Fe2Ni2Ir [C2/m]
functional: r²SCAN
ρλ along the worst axis: 14.9 ×10⁻¹⁶ Ω m²
transport spin polarization P_t: 54 %

BaAg2In [P63/mmc]
functional: r²SCAN
ρλ along the worst axis: 34.9 ×10⁻¹⁶ Ω m²

Zr2TaMn [P4mm]
functional: r²SCAN
ρλ along the worst axis: 14.2 ×10⁻¹⁶ Ω m²

FePd6Ga [P4/mmm]
functional: r²SCAN
ρλ along the worst axis: 12.7 ×10⁻¹⁶ Ω m²
transport spin polarization P_t: 41 %

TiV2PtN [P4/mmm]
functional: r²SCAN
ρλ along the worst axis: 34.9 ×10⁻¹⁶ Ω m²

MgRuCuGa [Pmmm]
functional: r²SCAN
ρλ along the worst axis: 16.5 ×10⁻¹⁶ Ω m²

VNi3Zn2 [P4/mmm]
functional: r²SCAN
ρλ along the worst axis: 9.79 ×10⁻¹⁶ Ω m²

La3Al5 [Cmcm]
functional: r²SCAN
ρλ along the worst axis: 41.8 ×10⁻¹⁶ Ω m²

MgAu8Ge2 [C2/m]
functional: r²SCAN
ρλ along the worst axis: 17.7 ×10⁻¹⁶ Ω m²

TaVSi4 [P2]
functional: r²SCAN
ρλ along the worst axis: 24.0 ×10⁻¹⁶ Ω m²

La2AgAl3Ge4 [P-4m2]
functional: r²SCAN
ρλ along the worst axis: 105 ×10⁻¹⁶ Ω m²

HfZr2Fe [C2/m]
functional: r²SCAN
ρλ along the worst axis: 51.9 ×10⁻¹⁶ Ω m²

Y2NiPt3Al2 [P3m1]
functional: r²SCAN
ρλ along the worst axis: 19.9 ×10⁻¹⁶ Ω m²

CaRh2Sn2 [I4/mmm]
functional: r²SCAN
ρλ along the worst axis: 22.8 ×10⁻¹⁶ Ω m²

LaMn2AsN2 [P2_1/m]
functional: r²SCAN
ρλ along the worst axis: 746 ×10⁻¹⁶ Ω m²

TiFeIn5 [P4/mmm]
functional: r²SCAN
ρλ along the worst axis: 26.1 ×10⁻¹⁶ Ω m²